Crystal, System, Method, Remark, Shortest bond length Xe-F [Å], Longest bond length Xe-F [Å], Height above the adsorbate-free surface's top heavy atom [Å]
hydroxylated monoclinic HfO2 (001) facet with 7.6 μ-OH groups per nm², "Xe atom (bonded to 2 F) of intact adsorbed XeF2, adsorption density 0.95 nm⁻²", r2SCAN+rVV10, "at best metastable, as a reacted form is lower", 1.97, 2.08, 2.3
bare MgO(100), "Xe atom (bonded to 2 F) of intact adsorbed XeF2, coverage 0.71 per nm²", r2SCAN+rVV10, "at best metastable, as a reacted form is lower", 1.99, 2.04, 3.1